Calculated properties

SnSi2O6 (C2)
functional: hybrid DFT (HSE06)
remark: doubtful: it includes the strain energy of another functional's geometry
energy of mixing from SiO2 and SnO2 in the P3221 structure: 2.932 meV/atom